Calculated properties

one F atom replacing one O atom in a-InGaZnO4 at a reduced density of 5.24 g/cm³, O site, d(O–Ga) = 1.81, 1.86 Å and d(O–Zn) = 2.00 Å in the pristine structure, E_F = E_CBM, chemical potentials from ½F2 and ½O2 by HISS (remark: a learned potential made the glass; not checked against measurements; one site in one model) => defect formation energy E^f[X^q] for q = +1 -0.67 eV, defect formation energy E^f[X^q] for q = -1 -0.04 eV
amorphous HfO2 surface at a coverage of 6.7 OH per nm², F atom (in C2F3O2; bonded to C; one of 3 alike) of reacted CF3COOH (split into C2F3O2 (on Hf) and H (on O)), adsorbate coverage of 0.84 per nm² by HSE06 ΔSCF on r²SCAN+rVV10 geometries (remark: not checked against measurements; one small patch, and a learned potential made the glass; other products may be lower) => ΔE_B(F 1s) relative to C-bonded F in CF3COOH gas -1.35 eV
gas-phase DI channel e⁻ + TaF4(NH2) → 2e⁻ + TaF3(NH2)⁺ + F by r²SCAN-D4//ωB97X-D3(BJ) (remark: not checked against measurements) => 0 K thermochemical limit for the reaction 13.01 eV
reaction of TiF4 with Si2Cl6 to form Ti(SiCl3)F3 and SiCl3F in the gas phase by ωB97M-V//ωB97X-D3(BJ) => Eckart tunnelling factor κ at 100 °C for the highest TS 1, Eckart tunnelling factor κ at 200 °C for the highest TS 1, Eckart tunnelling factor κ at 300 °C for the highest TS 1, Eckart tunnelling factor κ at 400 °C for the highest TS 1
the reaction CpH* → (Cp)* + H* on Al/Ni-terminated NiAl(110) precovered with 6.4 Al(CH3) per nm², 0.94 nm² cell by harmonic transition-state theory on rev-vdW-DF2 (remark: this method missed its lab check on clean surfaces' barriers; the layer rearranges into a higher form than its reference, and a lower one may exist) => log10 of the forward rate coefficient in s⁻¹ at 200 °C -12.5, log10 of the forward rate coefficient in s⁻¹ at 300 °C -8.4, log10 of the forward rate coefficient in s⁻¹ at 400 °C -5.5, log10 of the reverse rate constant in s⁻¹ at 300 °C, per site at unit coverages 0.7, common logarithm of the reaction probability per surface collision from the gas phase at 300 °C, layer blocking not included -21.9
clean Mo(110), inhibitor layer of N,N-dimethylaniline (bound by PhNMe2 → C8H10N* + ½ H2), supercell area of 1.54 nm² by optB88-vdW//r²SCAN+rVV10 (remark: r2SCAN+rVV10 missed its lab check on layers' densities and losses) => saturation coverage θ_sat (filled until no sites remain or further molecules gain over 2.0 eV less than the first) 2.0 molecules per nm²
gaseous ZnMe(OEt), name: ethoxo(methyl)zinc by binary-encounter-Bethe (BEB) theory on Hartree-Fock orbitals with an ωB97M-V threshold (remark: not checked against measurements) => total cross section for ionization by electron impact at 70 eV 12.9 Å², total cross section for ionization by electron impact at 100 eV 12.9 Å², total cross section for ionization by electron impact at 200 eV 10.7 Å², total cross section for ionization by electron impact at 500 eV 6.65 Å², total cross section for ionization by electron impact at 1000 eV 4.17 Å²
Al adatom on Al-terminated Cmmm Al2Ti(001), minimum-energy unreconstructed termination, axis convention a < b by r²SCAN + transition-state theory with r²SCAN vibrations (remark: this method missed its lab check on pure metals' adatoms; this ideal face wouldn't be stable in equilibrium) => decimal logarithm of the defect diffusivity in cm²/s for surface migration across [100] at 300 °C -10.3
P-covered Rh(211) surface (atomic P adlayer), A = 1.07 nm² by RPBE//rev-vdW-DF2 (remark: the surface itself rearranges) => ΔE_f per adsorbate at 16.9 nm^-2 vs. PH3(g) and H2(g), mean -0.77 eV
α-cristobalite SiO2(101) with 4.9 single silanols per nm², band of the O-H stretch of OH bonded to Si (3 modes per cell) at the reacting site before the step O-H* + Si(nPr)(OMe)3 → O-Si(nPr)(OMe)2* + MeOH, 1.6 nm² cell by rev-vdW-DF2 (remark: not checked against measurements) => infrared intensity per cell for polarization perpendicular to the surface 7.2 km/mol
bare Cu(111), ordered monolayer of the sulfonic acid C18H38O3S (R-SO3H → RSO3* + ½ H2, R = octadecyl), 5.21 molecules per nm², 2 per cell by r²SCAN+rVV10 on rev-vdW-DF2 geometries (remark: not checked against measurements) => SAM formation energy per molecule vs the unfunctionalized surface and gas-phase precursor (negative if exothermic) -2.72 eV, substrate work function before coating 4.95 eV
gaseous TaCl4F in the saturated vapor over solid Ta4Cl16F4, molecular crystal in the I-4 structure, primitive cell of 1 formula unit by r²SCAN+rVV10//rev-vdW-DF2 (remark: the same calculation in rev-vdW-DF2 missed its lab check on differences between like compounds; melting and decomposition are ignored) => mole fraction in the saturated vapor at a total pressure of 1 Torr 1
added gallium atom in borosilicate glass with B:Si = 4:15, net charge 0, mean of per-cell minimum-energy sites by HSE06 on r²SCAN geometries (remark: not checked against measurements; the glass is a bond-switching model) => formation energy with μ_Ga set to the energy of an isolated Ga atom -0.18 eV
hafnon (HfSiO4), V(Hf) center, charge -1, spin 1/2, about C1 symmetry, nucleus: Si with 4 O at 1.61 to 1.69 Å, 1.69 Å from the atom with the most spin by HSE06 (remark: this charge is never the stable one; the isotropic part lacks core polarization) => isotropic ²⁹Si hyperfine parameter A_iso 32.9 MHz, silicon-29 dipolar hyperfine coupling constant (A∥ − A_iso)/2 -1.03 MHz
amorphous Al2O3 with 7.2 OH per nm², reaction O-[C3H9Si]* + Mo(MeCp)(CO)2(NO) → O-Mo(CO)2(NO)* + [C3H9Si]MeCp (Mo(MeCp)(CO)2(NO) = dicarbonyl(methylcyclopentadienyl)(nitrosyl)molybdenum) at a full inhibitor layer of (dimethylamino)trimethylsilane (bound by SiMe3(NMe2) + H* → SiC3H9* + C2H7N; 2.7 per nm²), 1.11 nm² cell by HSE06-D3(BJ)//r²SCAN+rVV10 (remark: not checked against measurements; one patch of a glass that a learned potential made; the slab has a lower form) => transition-state energy referenced to the reactants at infinite separation 2.55 eV, ΔE‡ (from the adsorbed state) 3.36 eV, adsorbed-product state energy with respect to the isolated reactants 1.43 eV, E(separated products) − E(separated reactants) 2.46 eV
w-Ga0.75Sc0.25N:Al with Al at 50% of cation sites, fully relaxed, single Al24Sc12Ga12N48 SQS, single domain by PBEsol (remark: the same calculation in r2SCAN+rVV10 missed its lab check) => piezoelectric charge constant d33 14.1 pm/V, piezoelectric charge constant d31 -5.4 pm/V, piezoelectric charge constant d15 -3.2 pm/V, piezoelectric strain coefficient d33,f of a laterally clamped film, along c 8.60 pm/V